HfZrTi8Mn2 [P-1, No. 2] by SCAN+rVV10 (remark: doubtful: it includes the strain energy of another functional's geometry) -> energy of mixing from ZrTi4Mn and HfTi4Mn in the C2/m structure 0.468 meV/atom